Relaxed structures from a DFT study of these cases:
- Mo(CO)6 adsorbed on Si(100)-(2×1), with one NH2 and one H on each dimer, and every NH2 on the same side of the row
- the reaction Mo(CO)6 → MoC6O6(NH2)* (in which the surface's Si-N bond parts, with what it took from the surface in brackets) on Si(100)-(2×1), with one NH2 and one H on each dimer, and every NH2 on the same side of the row
- the reaction Mo(CO)6 → Mo(CO)5* + CO on Si(100)-(2×1), with one NH2 and one H on each dimer, and every NH2 on the same side of the row

They can include metastable forms and reference structures, such as a clean host or a free molecule. Learned potentials proposed many of the starting structures, and made any amorphous part.

A slab (C6H28MoN4O6Si56), relaxed in r2SCAN+rVV10 with the first 32 atoms held:
101
Lattice="10.8715 0 0 0 10.8715 0 0 0 32.5" pbc="T T F"
H 0.806 0.806 6.006
H 6.239 0.804 6
H 1.912 1.912 6.006
H 7.35 1.914 6
H 3.524 3.524 6.006
H 8.957 3.522 6
H 4.63 4.63 6.006
H 10.068 4.632 6
H 0.804 6.239 6
H 6.242 6.242 6.006
H 7.348 7.348 6.006
H 1.914 7.35 6
H 3.522 8.957 6
H 8.959 8.959 6.006
H 4.632 10.068 6
H 10.066 10.066 6.006
Si 0 0 6.928
Si 5.436 0 6.928
Si 2.718 2.718 6.928
Si 8.154 2.718 6.928
Si 0 5.436 6.928
Si 5.436 5.436 6.928
Si 2.718 8.154 6.928
Si 8.154 8.154 6.928
Si 4.077 1.359 8.287
Si 9.513 1.359 8.287
Si 1.359 4.077 8.287
Si 6.795 4.077 8.287
Si 4.077 6.795 8.287
Si 9.513 6.795 8.287
Si 1.359 9.513 8.287
Si 6.795 9.513 8.287
Si 8.13 0.023 9.64
Si 5.458 2.701 9.645
Si 10.85 2.742 9.64
Si 8.171 5.414 9.645
Si 2.697 5.461 9.645
Si 0.028 8.134 9.644
Si 5.411 8.175 9.644
Si 2.738 10.844 9.644
Si 1.354 1.356 10.915
Si 4.083 4.089 10.926
Si 6.783 6.789 10.926
Si 9.516 9.517 10.915
Si 6.793 1.357 11.076
Si 9.516 4.079 11.076
Si 1.374 6.807 11.085
Si 4.065 9.498 11.085
Si 10.862 0.01 12.244
Si 2.729 2.706 12.22
Si 8.165 8.142 12.22
Si 5.428 5.444 12.273
Si 8.166 2.706 12.466
Si 0.014 5.442 12.464
Si 2.728 8.144 12.521
Si 5.43 10.857 12.463
Si 9.579 1.293 13.745
Si 4.008 1.418 13.713
Si 1.446 4.004 13.691
Si 6.743 4.13 13.707
Si 9.453 6.863 13.713
Si 6.868 9.426 13.689
Si 1.273 9.599 13.733
Si 4.157 6.715 13.813
Si 2.195 0.536 14.935
Si 4.953 3.204 14.911
Si 7.666 5.921 14.912
Si 10.335 8.677 14.933
Si 0.508 2.256 14.955
Si 3.209 4.879 14.988
Si 5.99 7.665 14.988
Si 8.615 10.363 14.953
O 2.7 8.172 16.033
H 2.568 0.195 16.345
H 5.323 2.819 16.313
H 8.051 5.55 16.314
H 10.676 8.304 16.344
N 0.245 2.818 16.594
N 2.637 5.138 16.618
N 5.721 8.248 16.61
N 8.051 10.623 16.592
H 7.301 0.424 16.7
H 10.433 3.558 16.703
H 1.953 4.441 16.906
H 6.434 8.907 16.917
C 2.543 8.303 17.153
H 0.075 2.111 17.298
H 3.352 5.203 17.333
H 5.593 7.545 17.328
H 8.756 10.807 17.294
O 0.066 10.797 18.388
C 0.834 9.997 18.682
O 10.87 6.275 18.942
C 0.778 7.102 19.038
O 4.535 10.774 19.116
Mo 2.217 8.568 19.155
C 3.702 9.995 19.152
C 3.622 7.12 19.51
O 4.414 6.304 19.639
C 1.87 8.829 21.168
O 1.673 8.969 22.283

A slab (C6H28MoN4O6Si56), relaxed in r2SCAN+rVV10 with the first 32 atoms held:
101
Lattice="10.8715 0 0 0 10.8715 0 0 0 32.5" pbc="T T F"
H 0.806 0.806 6.006
H 6.239 0.804 6
H 1.912 1.912 6.006
H 7.35 1.914 6
H 3.524 3.524 6.006
H 8.957 3.522 6
H 4.63 4.63 6.006
H 10.068 4.632 6
H 0.804 6.239 6
H 6.242 6.242 6.006
H 7.348 7.348 6.006
H 1.914 7.35 6
H 3.522 8.957 6
H 8.959 8.959 6.006
H 4.632 10.068 6
H 10.066 10.066 6.006
Si 0 0 6.928
Si 5.436 0 6.928
Si 2.718 2.718 6.928
Si 8.154 2.718 6.928
Si 0 5.436 6.928
Si 5.436 5.436 6.928
Si 2.718 8.154 6.928
Si 8.154 8.154 6.928
Si 4.077 1.359 8.287
Si 9.513 1.359 8.287
Si 1.359 4.077 8.287
Si 6.795 4.077 8.287
Si 4.077 6.795 8.287
Si 9.513 6.795 8.287
Si 1.359 9.513 8.287
Si 6.795 9.513 8.287
Si 8.132 0.023 9.64
Si 5.453 2.696 9.644
Si 10.851 2.743 9.646
Si 8.182 5.416 9.645
Si 2.693 5.458 9.643
Si 0.02 8.127 9.644
Si 5.413 8.177 9.643
Si 2.741 10.853 9.645
Si 1.365 1.368 10.926
Si 4.064 4.07 10.923
Si 6.8 6.799 10.918
Si 9.507 9.509 10.918
Si 6.796 1.36 11.074
Si 9.527 4.089 11.087
Si 1.351 6.784 11.082
Si 4.076 9.513 11.08
Si 5.447 5.421 12.217
Si 0.011 10.859 12.224
Si 2.709 2.726 12.269
Si 8.149 8.161 12.25
Si 8.165 2.719 12.462
Si 0.017 5.428 12.515
Si 2.714 8.141 12.466
Si 5.446 10.867 12.474
Si 9.598 1.287 13.691
Si 4.018 1.42 13.717
Si 6.741 4.149 13.71
Si 4.158 6.711 13.685
Si 9.438 6.875 13.734
Si 6.866 9.452 13.746
Si 1.295 9.577 13.718
Si 1.443 4.002 13.804
Si 2.229 0.493 14.922
Si 4.961 3.205 14.924
Si 7.616 5.969 14.915
Si 5.889 7.673 14.947
Si 10.354 8.687 14.935
Si 0.491 2.171 14.978
Si 3.295 4.94 14.979
Si 8.668 10.408 14.96
O 0.075 5.541 16.177
H 2.588 0.121 16.327
H 5.338 2.838 16.328
H 7.963 5.583 16.32
H 10.72 8.356 16.352
N 5.273 8.126 16.501
N 8.41 0.082 16.606
N 10.786 2.443 16.609
N 3.168 5.475 16.643
H 7.707 0.8 16.737
H 2.512 6.223 16.828
H 10.107 1.739 16.893
H 4.757 7.401 16.988
H 5.875 8.624 17.141
H 0.637 2.489 17.318
C 10.595 5.523 17.262
H 8.289 10.241 17.313
H 3.074 4.763 17.355
O 8.075 8.004 18.393
O 7.829 3.341 18.498
C 8.732 7.12 18.701
C 8.583 4.152 18.766
Mo 9.998 5.591 19.215
C 0.478 4.104 19.623
C 0.587 6.983 19.565
O 1.417 7.753 19.72
O 1.26 3.288 19.793
C 9.381 5.681 21.179
O 9.042 5.742 22.267

A slab (C6H28MoN4O6Si56), relaxed in r2SCAN+rVV10 with the first 32 atoms held:
101
Lattice="10.8715 0 0 0 10.8715 0 0 0 32.5" pbc="T T F"
H 0.806 0.806 6.006
H 6.239 0.804 6
H 1.912 1.912 6.006
H 7.35 1.914 6
H 3.524 3.524 6.006
H 8.957 3.522 6
H 4.63 4.63 6.006
H 10.068 4.632 6
H 0.804 6.239 6
H 6.242 6.242 6.006
H 7.348 7.348 6.006
H 1.914 7.35 6
H 3.522 8.957 6
H 8.959 8.959 6.006
H 4.632 10.068 6
H 10.066 10.066 6.006
Si 0 0 6.928
Si 5.436 0 6.928
Si 2.718 2.718 6.928
Si 8.154 2.718 6.928
Si 0 5.436 6.928
Si 5.436 5.436 6.928
Si 2.718 8.154 6.928
Si 8.154 8.154 6.928
Si 4.077 1.359 8.287
Si 9.513 1.359 8.287
Si 1.359 4.077 8.287
Si 6.795 4.077 8.287
Si 4.077 6.795 8.287
Si 9.513 6.795 8.287
Si 1.359 9.513 8.287
Si 6.795 9.513 8.287
Si 8.131 0.023 9.642
Si 5.459 2.699 9.645
Si 10.85 2.741 9.64
Si 8.172 5.414 9.644
Si 2.697 5.461 9.645
Si 0.027 8.134 9.645
Si 5.41 8.175 9.643
Si 2.738 10.845 9.644
Si 1.354 1.355 10.916
Si 4.081 4.084 10.923
Si 6.783 6.79 10.922
Si 9.517 9.518 10.918
Si 6.795 1.358 11.079
Si 9.514 4.077 11.074
Si 1.371 6.805 11.086
Si 4.07 9.502 11.083
Si 10.864 0.01 12.248
Si 2.727 2.706 12.222
Si 8.16 8.146 12.219
Si 5.427 5.443 12.263
Si 8.168 2.709 12.472
Si 0.01 5.437 12.464
Si 2.729 8.148 12.514
Si 5.437 10.856 12.467
Si 4.011 1.419 13.712
Si 1.441 4 13.695
Si 6.738 4.136 13.709
Si 9.449 6.863 13.707
Si 6.859 9.413 13.701
Si 1.281 9.596 13.734
Si 9.579 1.29 13.751
Si 4.15 6.711 13.797
Si 2.2 0.533 14.936
Si 4.947 3.209 14.911
Si 7.673 5.92 14.923
Si 10.338 8.675 14.918
Si 0.51 2.252 14.962
Si 3.205 4.887 14.979
Si 5.977 7.628 14.992
Si 8.613 10.357 14.954
O 2.746 8.243 16.209
H 2.572 0.197 16.35
H 5.317 2.826 16.312
H 8.061 5.542 16.319
H 10.676 8.296 16.325
N 0.271 2.804 16.607
N 2.651 5.189 16.606
N 8.077 10.607 16.596
H 7.225 0.269 16.711
H 10.492 3.57 16.734
N 5.671 7.978 16.68
H 4.99 8.709 16.84
H 2.054 4.447 16.964
H 6.516 8.243 17.176
H 8.761 0.055 17.268
H 0.088 2.098 17.308
H 3.385 5.385 17.276
C 2.392 8.193 17.292
O 10.413 6.058 18.4
O 10.804 10.719 18.404
C 0.303 6.849 18.707
C 0.557 9.809 18.713
Mo 1.743 8.23 19.232
C 3 6.668 19.698
C 3.255 9.542 19.677
O 3.704 5.8 19.932
O 4.115 10.263 19.891
C 1.035 8.305 21.165
O 0.632 8.355 22.231

A slab (C6H28MoN4O6Si56), relaxed in r2SCAN+rVV10 with the first 32 atoms held:
101
Lattice="10.8715 0 0 0 10.8715 0 0 0 32.5" pbc="T T F"
H 0.806 0.806 6.006
H 6.239 0.804 6
H 1.912 1.912 6.006
H 7.35 1.914 6
H 3.524 3.524 6.006
H 8.957 3.522 6
H 4.63 4.63 6.006
H 10.068 4.632 6
H 0.804 6.239 6
H 6.242 6.242 6.006
H 7.348 7.348 6.006
H 1.914 7.35 6
H 3.522 8.957 6
H 8.959 8.959 6.006
H 4.632 10.068 6
H 10.066 10.066 6.006
Si 0 0 6.928
Si 5.436 0 6.928
Si 2.718 2.718 6.928
Si 8.154 2.718 6.928
Si 0 5.436 6.928
Si 5.436 5.436 6.928
Si 2.718 8.154 6.928
Si 8.154 8.154 6.928
Si 4.077 1.359 8.287
Si 9.513 1.359 8.287
Si 1.359 4.077 8.287
Si 6.795 4.077 8.287
Si 4.077 6.795 8.287
Si 9.513 6.795 8.287
Si 1.359 9.513 8.287
Si 6.795 9.513 8.287
Si 8.131 0.023 9.642
Si 5.457 2.7 9.644
Si 10.848 2.742 9.642
Si 8.173 5.415 9.644
Si 2.696 5.461 9.644
Si 0.027 8.132 9.644
Si 5.412 8.176 9.645
Si 2.74 10.845 9.643
Si 1.357 1.356 10.914
Si 4.08 4.086 10.924
Si 6.788 6.792 10.925
Si 9.516 9.515 10.915
Si 6.791 1.358 11.077
Si 9.513 4.08 11.079
Si 1.369 6.802 11.085
Si 4.069 9.503 11.085
Si 10.87 0.003 12.238
Si 2.723 2.713 12.224
Si 8.163 8.149 12.227
Si 5.428 5.445 12.261
Si 8.158 2.711 12.471
Si 0.013 5.435 12.471
Si 2.728 8.143 12.509
Si 5.435 10.859 12.47
Si 9.597 1.302 13.727
Si 4.006 1.424 13.712
Si 1.455 4.012 13.709
Si 6.731 4.139 13.718
Si 9.454 6.866 13.716
Si 6.887 9.446 13.707
Si 1.28 9.591 13.731
Si 4.169 6.728 13.79
Si 2.195 0.532 14.926
Si 4.942 3.205 14.931
Si 7.672 5.924 14.927
Si 10.34 8.678 14.934
Si 0.512 2.256 14.962
Si 3.239 4.909 14.988
Si 6.011 7.666 14.979
Si 8.652 10.401 14.961
O 2.699 8.211 16.177
H 2.58 0.194 16.336
H 5.314 2.815 16.33
H 8.053 5.552 16.328
H 10.691 8.303 16.343
N 8.318 0.007 16.6
N 0.221 2.754 16.607
N 5.871 8.184 16.641
H 7.87 0.904 16.737
H 10.592 3.625 16.733
N 2.865 5.23 16.671
H 2.093 5.872 16.806
H 5.367 9.046 16.806
H 10.705 2.055 17.229
H 2.637 4.383 17.183
H 7.867 10.184 17.183
H 5.578 7.486 17.314
C 2.624 8.406 17.301
O 0.322 0.168 18.709
C 1.078 10.213 18.924
O 4.804 0.022 19.01
C 3.962 10.134 19.145
O 0.167 6.515 19.328
C 0.978 7.317 19.349
Mo 2.464 8.74 19.303
C 3.875 7.284 19.64
O 4.677 6.489 19.808
C 2.287 9.077 21.331
O 2.19 9.265 22.452

A slab (C6H28MoN4O6Si56), relaxed in r2SCAN+rVV10 with the first 32 atoms held:
101
Lattice="10.8715 0 0 0 10.8715 0 0 0 32.5" pbc="T T F"
H 0.806 0.806 6.006
H 6.239 0.804 6
H 1.912 1.912 6.006
H 7.35 1.914 6
H 3.524 3.524 6.006
H 8.957 3.522 6
H 4.63 4.63 6.006
H 10.068 4.632 6
H 0.804 6.239 6
H 6.242 6.242 6.006
H 7.348 7.348 6.006
H 1.914 7.35 6
H 3.522 8.957 6
H 8.959 8.959 6.006
H 4.632 10.068 6
H 10.066 10.066 6.006
Si 0 0 6.928
Si 5.436 0 6.928
Si 2.718 2.718 6.928
Si 8.154 2.718 6.928
Si 0 5.436 6.928
Si 5.436 5.436 6.928
Si 2.718 8.154 6.928
Si 8.154 8.154 6.928
Si 4.077 1.359 8.287
Si 9.513 1.359 8.287
Si 1.359 4.077 8.287
Si 6.795 4.077 8.287
Si 4.077 6.795 8.287
Si 9.513 6.795 8.287
Si 1.359 9.513 8.287
Si 6.795 9.513 8.287
Si 8.132 0.022 9.645
Si 5.46 2.693 9.644
Si 10.849 2.74 9.641
Si 8.173 5.417 9.645
Si 2.696 5.46 9.643
Si 0.021 8.134 9.646
Si 5.412 8.177 9.643
Si 2.742 10.848 9.643
Si 1.36 1.359 10.916
Si 4.08 4.079 10.916
Si 6.789 6.798 10.924
Si 9.511 9.514 10.928
Si 6.792 1.352 11.084
Si 9.512 4.075 11.075
Si 1.363 6.801 11.081
Si 4.08 9.512 11.083
Si 0.01 0 12.241
Si 2.728 2.712 12.229
Si 5.436 5.431 12.243
Si 8.144 8.158 12.245
Si 8.161 2.708 12.473
Si 0.006 5.432 12.467
Si 2.729 8.152 12.487
Si 5.444 10.855 12.489
Si 9.602 1.296 13.727
Si 4.012 1.428 13.718
Si 1.442 4.006 13.707
Si 6.727 4.134 13.716
Si 4.151 6.714 13.741
Si 9.444 6.859 13.708
Si 1.299 9.588 13.732
Si 6.868 9.431 13.761
Si 2.209 0.527 14.938
Si 4.924 3.228 14.926
Si 7.664 5.922 14.927
Si 10.358 8.66 14.907
Si 0.518 2.247 14.967
Si 3.198 4.939 14.97
Si 5.944 7.611 14.987
Si 8.675 10.39 14.963
H 2.591 0.193 16.345
H 5.304 2.846 16.325
H 8.047 5.535 16.325
H 10.724 8.262 16.296
N 8.408 0.042 16.612
N 0.25 2.785 16.604
N 2.656 5.409 16.552
H 7.977 0.953 16.715
H 10.585 3.637 16.714
N 5.469 7.824 16.65
H 4.707 8.459 16.844
H 2.199 4.68 17.089
H 3.34 5.895 17.12
H 7.936 10.261 17.224
H 10.789 2.098 17.269
H 6.204 7.938 17.335
O 2.435 8.546 17.34
O 8.526 7.997 18.106
C 1.646 8.476 18.16
C 9.525 8.127 18.65
O 10.805 0.662 19.46
C 0.085 10.41 19.595
O 0.765 5.209 19.714
C 0.621 6.34 19.76
Mo 0.356 8.379 19.761
C 1.986 8.65 20.983
C 10.062 8.288 21.447
O 2.882 8.802 21.673
O 9.429 8.236 22.396

A slab (C6H28MoN4O6Si56), relaxed in r2SCAN+rVV10 with the first 32 atoms held:
101
Lattice="10.8715 0 0 0 10.8715 0 0 0 32.5" pbc="T T F"
H 0.806 0.806 6.006
H 6.239 0.804 6
H 1.912 1.912 6.006
H 7.35 1.914 6
H 3.524 3.524 6.006
H 8.957 3.522 6
H 4.63 4.63 6.006
H 10.068 4.632 6
H 0.804 6.239 6
H 6.242 6.242 6.006
H 7.348 7.348 6.006
H 1.914 7.35 6
H 3.522 8.957 6
H 8.959 8.959 6.006
H 4.632 10.068 6
H 10.066 10.066 6.006
Si 0 0 6.928
Si 5.436 0 6.928
Si 2.718 2.718 6.928
Si 8.154 2.718 6.928
Si 0 5.436 6.928
Si 5.436 5.436 6.928
Si 2.718 8.154 6.928
Si 8.154 8.154 6.928
Si 4.077 1.359 8.287
Si 9.513 1.359 8.287
Si 1.359 4.077 8.287
Si 6.795 4.077 8.287
Si 4.077 6.795 8.287
Si 9.513 6.795 8.287
Si 1.359 9.513 8.287
Si 6.795 9.513 8.287
Si 8.132 0.023 9.645
Si 5.458 2.697 9.646
Si 10.849 2.743 9.642
Si 8.175 5.417 9.642
Si 2.696 5.458 9.646
Si 0.024 8.13 9.646
Si 5.412 8.176 9.643
Si 2.739 10.848 9.64
Si 1.356 1.357 10.915
Si 4.079 4.081 10.927
Si 6.795 6.797 10.922
Si 9.515 9.513 10.921
Si 6.794 1.359 11.081
Si 9.515 4.084 11.077
Si 1.362 6.794 11.087
Si 4.069 9.508 11.076
Si 2.726 2.702 12.233
Si 5.442 5.44 12.249
Si 8.158 8.152 12.239
Si 0.006 10.868 12.238
Si 8.165 2.722 12.469
Si 0.006 5.433 12.488
Si 2.721 8.148 12.489
Si 5.433 10.858 12.467
Si 9.586 1.29 13.713
Si 4.008 1.41 13.719
Si 1.417 3.959 13.727
Si 6.742 4.148 13.723
Si 4.169 6.74 13.749
Si 9.447 6.878 13.737
Si 6.858 9.433 13.716
Si 1.285 9.58 13.732
Si 2.222 0.492 14.949
Si 4.966 3.185 14.924
Si 3.267 4.877 14.873
Si 10.32 8.722 14.928
Si 8.597 10.424 14.949
Si 0.49 2.168 14.998
Si 7.659 5.938 14.95
Si 5.97 7.664 15.008
H 0.811 5.786 15.596
H 2.604 0.12 16.345
H 5.289 2.857 16.343
H 8.047 5.558 16.347
H 10.658 8.418 16.352
N 8.061 0.081 16.499
O 3.017 5.213 16.531
N 10.869 2.412 16.641
N 0.911 5.956 16.592
N 5.738 8.154 16.652
H 10.139 3.082 16.842
H 5.034 8.849 16.863
H 8.716 0.596 17.073
H 0.134 6.388 17.064
H 7.522 10.301 17.056
C 2.037 5.732 17.257
H 0.693 2.431 17.375
H 5.726 7.434 17.362
O 3.092 9.104 18.512
O 5.431 5.454 18.842
C 2.818 8.047 18.871
C 4.328 5.667 19.077
Mo 2.366 6.13 19.391
O 1.619 3.04 19.645
C 1.898 4.153 19.626
C 0.41 6.653 19.598
O 10.175 6.959 19.665
C 2.703 6.464 21.374
O 2.89 6.654 22.488

A slab (H28N4Si56), relaxed in r2SCAN+rVV10 with the first 32 atoms held:
88
Lattice="10.8715 0 0 0 10.8715 0 0 0 32.5" pbc="T T F"
H 0.806 0.806 6.006
H 6.239 0.804 6
H 1.912 1.912 6.006
H 7.35 1.914 6
H 3.524 3.524 6.006
H 8.957 3.522 6
H 4.63 4.63 6.006
H 10.068 4.632 6
H 0.804 6.239 6
H 6.242 6.242 6.006
H 7.348 7.348 6.006
H 1.914 7.35 6
H 3.522 8.957 6
H 8.959 8.959 6.006
H 4.632 10.068 6
H 10.066 10.066 6.006
Si 0 0 6.928
Si 5.436 0 6.928
Si 2.718 2.718 6.928
Si 8.154 2.718 6.928
Si 0 5.436 6.928
Si 5.436 5.436 6.928
Si 2.718 8.154 6.928
Si 8.154 8.154 6.928
Si 4.077 1.359 8.287
Si 9.513 1.359 8.287
Si 1.359 4.077 8.287
Si 6.795 4.077 8.287
Si 4.077 6.795 8.287
Si 9.513 6.795 8.287
Si 1.359 9.513 8.287
Si 6.795 9.513 8.287
Si 8.131 0.024 9.643
Si 5.46 2.7 9.644
Si 10.848 2.741 9.643
Si 8.172 5.412 9.644
Si 2.696 5.46 9.645
Si 0.026 8.134 9.642
Si 5.412 8.176 9.645
Si 2.738 10.846 9.642
Si 1.354 1.353 10.918
Si 4.082 4.084 10.924
Si 6.788 6.79 10.924
Si 9.519 9.518 10.918
Si 6.797 1.363 11.079
Si 9.509 4.075 11.079
Si 1.363 6.801 11.083
Si 4.071 9.509 11.082
Si 2.733 2.7 12.221
Si 8.172 8.139 12.221
Si 10.868 0.004 12.252
Si 5.432 5.44 12.263
Si 8.162 2.71 12.485
Si 0.003 5.435 12.468
Si 2.719 8.152 12.498
Si 5.437 10.868 12.467
Si 4.013 1.425 13.725
Si 1.441 3.993 13.681
Si 6.731 4.141 13.729
Si 9.446 6.858 13.726
Si 6.878 9.431 13.681
Si 1.283 9.588 13.737
Si 9.585 1.287 13.755
Si 4.145 6.727 13.768
Si 2.215 0.511 14.945
Si 4.922 3.232 14.928
Si 7.638 5.95 14.929
Si 10.36 8.657 14.945
Si 0.529 2.237 14.957
Si 3.18 4.93 14.96
Si 5.941 7.693 14.96
Si 8.635 10.343 14.956
H 5.293 2.85 16.331
H 8.021 5.579 16.332
H 2.578 0.153 16.352
H 10.718 8.295 16.353
N 2.539 5.341 16.517
N 5.525 8.337 16.514
N 0.276 2.789 16.603
N 8.08 10.595 16.602
H 7.376 0.442 16.727
H 10.421 3.484 16.73
H 1.948 4.633 16.94
H 6.235 8.917 16.947
H 3.131 5.773 17.211
H 5.074 7.752 17.202
H 0.173 2.076 17.313
H 8.792 10.708 17.311

A slab (C5H28MoN4O5Si56), relaxed in r2SCAN+rVV10 with the first 32 atoms held:
99
Lattice="10.8715 0 0 0 10.8715 0 0 0 32.5" pbc="T T F"
H 0.806 0.806 6.005
H 6.239 0.804 6
H 1.912 1.912 6.005
H 7.35 1.914 6
H 3.524 3.524 6.005
H 8.957 3.522 6
H 4.63 4.63 6.005
H 10.068 4.632 6
H 0.804 6.239 6
H 6.242 6.242 6.005
H 7.348 7.348 6.005
H 1.914 7.35 6
H 3.522 8.957 6
H 8.959 8.959 6.005
H 4.632 10.068 6
H 10.066 10.066 6.005
Si 0 0 6.928
Si 5.436 0 6.928
Si 2.718 2.718 6.928
Si 8.154 2.718 6.928
Si 0 5.436 6.928
Si 5.436 5.436 6.928
Si 2.718 8.154 6.928
Si 8.154 8.154 6.928
Si 4.077 1.359 8.287
Si 9.513 1.359 8.287
Si 1.359 4.077 8.287
Si 6.795 4.077 8.287
Si 4.077 6.795 8.287
Si 9.513 6.795 8.287
Si 1.359 9.513 8.287
Si 6.795 9.513 8.287
Si 8.127 0.023 9.642
Si 5.448 2.697 9.646
Si 10.852 2.743 9.642
Si 8.179 5.419 9.643
Si 2.694 5.457 9.648
Si 0.024 8.12 9.64
Si 5.412 8.18 9.643
Si 2.747 10.851 9.643
Si 1.372 1.369 10.917
Si 4.066 4.075 10.934
Si 6.797 6.802 10.917
Si 9.506 9.497 10.903
Si 6.783 1.356 11.078
Si 9.525 4.088 11.078
Si 1.359 6.79 11.09
Si 4.077 9.512 11.086
Si 5.444 5.437 12.226
Si 8.151 8.158 12.248
Si 0.023 10.84 12.189
Si 2.706 2.725 12.276
Si 8.158 2.721 12.445
Si 0.01 5.432 12.507
Si 2.726 8.144 12.483
Si 5.434 10.866 12.494
Si 9.602 1.265 13.627
Si 4.001 1.428 13.748
Si 6.74 4.151 13.701
Si 4.175 6.724 13.721
Si 9.438 6.874 13.733
Si 1.289 9.583 13.718
Si 1.448 4.026 13.803
Si 6.877 9.449 13.754
Si 0.465 2.192 14.923
Si 4.97 3.217 14.933
Si 7.644 5.939 14.941
Si 10.367 8.67 14.945
Si 8.69 10.409 14.95
Si 2.197 0.498 14.96
Si 3.293 4.953 15.009
Si 5.946 7.666 14.989
H 2.561 0.08 16.346
H 5.413 2.852 16.31
H 8.03 5.538 16.331
H 10.744 8.297 16.342
N 10.565 2.555 16.513
H 10.116 3.467 16.462
N 8.442 0.145 16.58
H 9.804 1.874 16.622
N 5.614 8.136 16.621
H 7.605 0.699 16.725
N 3.123 5.465 16.656
H 5.238 9.058 16.79
H 2.484 6.219 16.872
H 5.146 7.459 17.21
H 8.495 10.329 17.323
H 3.05 4.752 17.37
O 3.7 2.193 18.168
C 2.556 2.293 18.259
C 0.462 0.382 18.581
O 0.396 10.109 18.551
Mo 0.578 2.42 18.691
C 0.668 4.456 18.8
O 0.722 5.6 18.884
C 9.526 2.453 19.401
O 8.481 2.443 19.871
C 1.158 2.297 20.573
O 1.495 2.225 21.671

A slab (H28N4Si56), relaxed in r2SCAN+rVV10 with the first 32 atoms held:
88
Lattice="10.8715 0 0 0 10.8715 0 0 0 32.5" pbc="T T F"
H 0.806 0.806 6.006
H 6.239 0.804 6
H 1.912 1.912 6.006
H 7.35 1.914 6
H 3.524 3.524 6.006
H 8.957 3.522 6
H 4.63 4.63 6.006
H 10.068 4.632 6
H 0.804 6.239 6
H 6.242 6.242 6.006
H 7.348 7.348 6.006
H 1.914 7.35 6
H 3.522 8.957 6
H 8.959 8.959 6.006
H 4.632 10.068 6
H 10.066 10.066 6.006
Si 0 0 6.928
Si 5.436 0 6.928
Si 2.718 2.718 6.928
Si 8.154 2.718 6.928
Si 0 5.436 6.928
Si 5.436 5.436 6.928
Si 2.718 8.154 6.928
Si 8.154 8.154 6.928
Si 4.077 1.359 8.287
Si 9.513 1.359 8.287
Si 1.359 4.077 8.287
Si 6.795 4.077 8.287
Si 4.077 6.795 8.287
Si 9.513 6.795 8.287
Si 1.359 9.513 8.287
Si 6.795 9.513 8.287
Si 8.13 0.024 9.644
Si 5.457 2.699 9.644
Si 10.848 2.741 9.643
Si 8.174 5.415 9.644
Si 2.695 5.459 9.645
Si 0.026 8.13 9.642
Si 5.413 8.177 9.644
Si 2.741 10.848 9.643
Si 1.359 1.358 10.917
Si 4.078 4.081 10.925
Si 6.79 6.793 10.923
Si 9.515 9.512 10.915
Si 6.792 1.362 11.081
Si 9.511 4.078 11.079
Si 1.363 6.798 11.084
Si 4.075 9.51 11.082
Si 2.722 2.712 12.235
Si 8.162 8.146 12.231
Si 0.008 10.863 12.234
Si 5.431 5.441 12.252
Si 8.155 2.718 12.479
Si 0.006 5.429 12.475
Si 2.731 8.145 12.489
Si 5.435 10.869 12.477
Si 9.584 1.276 13.714
Si 4.005 1.427 13.729
Si 1.425 3.988 13.719
Si 6.722 4.147 13.73
Si 9.452 6.865 13.721
Si 6.876 9.439 13.709
Si 1.292 9.579 13.725
Si 4.151 6.718 13.76
Si 2.205 0.51 14.94
Si 4.93 3.221 14.944
Si 7.654 5.944 14.935
Si 10.357 8.671 14.929
Si 0.479 2.204 14.964
Si 3.202 4.904 14.968
Si 5.965 7.668 14.968
Si 8.634 10.387 14.959
H 2.583 0.133 16.341
H 5.297 2.855 16.348
H 8.026 5.573 16.34
H 10.735 8.287 16.328
N 8.098 0.04 16.52
N 10.821 2.518 16.598
N 2.686 5.148 16.621
N 5.727 8.204 16.617
H 9.951 3.029 16.681
H 1.917 5.79 16.765
H 5.049 8.943 16.757
H 8.772 0.519 17.102
H 7.561 10.244 17.06
H 0.638 2.948 17.204
H 3.404 5.335 17.308
H 5.591 7.493 17.322
